Calculated properties

Formula	System	Method	Remark	System potential energy measured from that of the unperturbed target and the free projectile [eV]
α-cristobalite SiO<sub>2</sub>(101) with 4.9 single silanols per nm², after adding 2.5 HCl per nm²	one impact of a neutral 50 eV Ar atom, incident along the normal, on a line that passes 1.64 Å from O 0.3 Å below the top and 1.97 Å from H at the top, slab at 0 K, at the moment of the greatest force on the projectile	RPBE on r2SCAN geometries	not checked against measurements; one trajectory, not a mean	22.87